DFT results

compound; case; theory; remark; result
(10-10)-oriented 180° domain wall in InN with the wurtzite structure; the zigzag inversion boundary IDB*, at +4% biaxial strain across the polar axis; HSE06 on r2SCAN+rVV10 geometries; not checked against measurements; "wall energy 158.1 mJ/m²; barrier for the whole wall to move one step 227.2 mJ/m²"
180° domain wall on the (010) plane of Pca2_1 HfO2; with the tetragonal pattern kept and the polar layers in register, at +2% biaxial strain across the polar axis; r2SCAN+rVV10; not checked against measurements; "wall energy 275.4 mJ/m²; barrier for the whole wall to move one step (with oxygen staying in its cation tetrahedron) 145.4 mJ/m²; field that removes the barrier for the whole wall to move at 0 K (with oxygen staying in its cation tetrahedron) 9.8 MV/cm; change in polarization across the wall (with oxygen staying in its cation tetrahedron) 93.4 μC/cm²; expansion across the wall 16 pm"
180° domain wall on the (010) plane of Pca2_1 Hf0.5Zr0.5O2; with the tetragonal pattern kept and the polar layers shifted by half a cell, cations ordered in planes that alternate along b; LDA on r2SCAN+rVV10 geometries; "not checked against measurements; the cell's two walls differ"; "wall energy 348.7 mJ/m²; barrier for the whole wall to move one step (with oxygen staying in its cation tetrahedron) 96.6 mJ/m²"
(10-10)-oriented 180° domain wall in AlN with the wurtzite structure; the zigzag inversion boundary IDB*, at +1% biaxial strain across the polar axis; r²SCAN; not checked against measurements; "wall energy 233.3 mJ/m²; barrier for the whole wall to move one step 482.3 mJ/m²; change in polarization across the wall 260.1 μC/cm²"
(11-20)-oriented 180° domain wall in Al0.917Mg0.042Zr0.042N with the wurtzite structure; the armchair inversion boundary, one random arrangement of 240 sites; LDA on r2SCAN+rVV10 geometries; not checked against measurements; "wall energy 278 mJ/m²; mean barrier for the wall to move one step, held flat 274 mJ/m²"
(31-40)-oriented 180° domain wall in CuBr with the wurtzite structure; an IDB* with a kink every 3½ cells, whose step moves those kinks, at -3% biaxial strain across the polar axis; HSE06 on r2SCAN+rVV10 geometries; "not checked against measurements; the cell's two walls may interact"; wall energy 215.7 mJ/m²
(21-30)-oriented 180° domain wall in MgTe with the wurtzite structure; an IDB* with a kink every 2½ cells, whose step moves those kinks, at -3% biaxial strain across the polar axis; LDA on r2SCAN+rVV10 geometries; not checked against measurements; "wall energy 105.7 mJ/m²; barrier for the whole wall to move one step 69.9 mJ/m²"
the 180° domain wall on (11-20) in wurtzite Al0.083Ga0.917N; the armchair inversion boundary, one random arrangement of 240 sites; LDA on r2SCAN+rVV10 geometries; not checked against measurements; "wall energy 384 mJ/m²; mean barrier for the wall to move one step, held flat 323 mJ/m²"
the 180° domain wall on (11-20) in R3c LiNbO3; the Y wall, at +3% biaxial strain across the polar axis; LDA on r2SCAN+rVV10 geometries; not checked against measurements; "wall energy 98.6 mJ/m²; barrier for the whole wall to move one step 33.4 mJ/m²"
180° domain wall on the (010) plane of Pca2_1 Hf0.500Zr0.500O2; with the tetragonal pattern kept and the polar layers in register, one random arrangement of 216 sites; r2SCAN+rVV10; not checked against measurements; "wall energy 383 mJ/m²; mean barrier for the wall to move one step, held flat (with oxygen staying in its cation tetrahedron) 42 mJ/m²"
(11-20)-oriented 180° domain wall in GaN with the wurtzite structure; the armchair inversion boundary, at +2% biaxial strain across the polar axis; HSE06 on r2SCAN+rVV10 geometries; not checked against measurements; "wall energy 319.7 mJ/m²; barrier for the whole wall to move one step 275.1 mJ/m²"
180° domain wall on the (010) plane of Pca2_1 Zr0.929Ti0.071O2; with the tetragonal pattern reversed and the polar layers in register, which is locally Pbca, one random arrangement of 168 sites; r2SCAN on r2SCAN+rVV10 geometries; not checked against measurements; "wall energy 1 mJ/m²; mean barrier for the wall to move one step, held flat (with oxygen crossing the cation plane) 200 mJ/m²"
180° domain wall on the (100) plane of Pca2_1 ZrO2; with the tetragonal pattern reversed and the polar layers in register, at -2% biaxial strain across the polar axis; r²SCAN; not checked against measurements; "wall energy 161.9 mJ/m²; barrier for the whole wall to move one step (with oxygen crossing the cation plane) 34.8 mJ/m²; change in polarization across the wall (with oxygen crossing the cation plane) 130.9 μC/cm²"
(10-10)-oriented 180° domain wall in SiC with the wurtzite structure; the zigzag inversion boundary IDB*, at -2% biaxial strain across the polar axis; LDA on r2SCAN+rVV10 geometries; not checked against measurements; "wall energy 547.2 mJ/m²; barrier for the whole wall to move one step 1072.4 mJ/m²"
180° domain wall on the (010) plane of Pca2_1 Zr0.750Ti0.250O2; with the tetragonal pattern reversed and the polar layers in register, which is locally Pbca, one random arrangement of 168 sites; r2SCAN+rVV10; not checked against measurements; "wall energy 35 mJ/m²; mean barrier for the wall to move one step, held flat (with oxygen crossing the cation plane) 214 mJ/m²"
(10-10)-oriented 180° domain wall in Zn0.917Be0.083O with the wurtzite structure; the zigzag inversion boundary IDB*, one random arrangement of 216 sites; PBEsol on r2SCAN+rVV10 geometries; not checked against measurements; "wall energy 168 mJ/m²; mean barrier for the wall to move one step, held flat 250 mJ/m²"
the 180° domain wall on (10-10) in wurtzite Al0.917La0.083N; the zigzag inversion boundary IDB*, one random arrangement of 216 sites; r2SCAN+rVV10; not checked against measurements; "wall energy 167 mJ/m²; mean barrier for the wall to move one step, held flat 562 mJ/m²"
the 180° domain wall on (10-10) in wurtzite Al0.917Lu0.083N; the zigzag inversion boundary IDB*, one random arrangement of 216 sites; HSE06 on r2SCAN+rVV10 geometries; not checked against measurements; "wall energy 195 mJ/m²; mean barrier for the wall to move one step, held flat 524 mJ/m²"
(110) 180° domain wall in tetragonal BaTiO3; at -3% biaxial strain across the polar axis; r2SCAN+rVV10; not checked against measurements; "wall energy 40.3 mJ/m²; barrier for the whole wall to move one step 112.8 mJ/m²; field that removes the barrier for the whole wall to move at 0 K 8.6 MV/cm; change in polarization across the wall 107.1 μC/cm²; expansion across the wall 1 pm; largest Bloch-like polar displacement in the wall 0.000 Å"
180° domain wall lying on (11-20) in R3c LiTaO3; the Y wall, at -3% biaxial strain across the polar axis; r2SCAN+rVV10; not checked against measurements; "wall energy 101.1 mJ/m²; barrier for the whole wall to move one step 55.1 mJ/m²; field that removes the barrier for the whole wall to move at 0 K 7.1 MV/cm; change in polarization across the wall 138.2 μC/cm²; expansion across the wall 1 pm; largest Bloch-like polar displacement in the wall 0.05 Å"
the 180° domain wall on (31-40) in wurtzite ZnO; an IDB* with a kink every 3½ cells, whose step moves those kinks, at +2% biaxial strain across the polar axis; LDA on r2SCAN+rVV10 geometries; not checked against measurements; "wall energy 180.1 mJ/m²; barrier for the whole wall to move one step 52.2 mJ/m²"
(11-20)-oriented 180° domain wall in Al0.917Ga0.083N with the wurtzite structure; the armchair inversion boundary, one random arrangement of 240 sites; r2SCAN on r2SCAN+rVV10 geometries; not checked against measurements; "wall energy 291 mJ/m²; mean barrier for the wall to move one step, held flat 316 mJ/m²"
(10-10)-oriented 180° domain wall in BN with the wurtzite structure; the zigzag inversion boundary IDB*, at +2% biaxial strain across the polar axis; HSE06 on r2SCAN+rVV10 geometries; not checked against measurements; "wall energy 753.4 mJ/m²; barrier for the whole wall to move one step 1652.7 mJ/m²"
(31-40)-oriented 180° domain wall in GaP with the wurtzite structure; an IDB* with a kink every 3½ cells, whose step moves those kinks; r²SCAN; not checked against measurements; "wall energy 279.5 mJ/m²; barrier for the whole wall to move one step 143.9 mJ/m²; change in polarization across the wall 188.0 μC/cm²"